Computed values

Al2Ga2Te2SeS, isolated sheet by MACE-MPA-0 (machine-learned potential) => energy of mixing from Ga4Te2SeS and Al4Te2SeS as such sheets -16.06 meV/atom